Crystal	Symmetry	Theory	Result
Sn<sub>3</sub>Pt<sub>2</sub>NiYGd<sub>2</sub>	Amm2	r2SCAN	sizes of spin moments (with spin-orbit coupling, Gd) 7.05 μB
Mo<sub>2</sub>CrTlO<sub>8</sub>	Pnma	HSE06	sizes of the largest moments within atomic spheres (Cr) 2.40 μB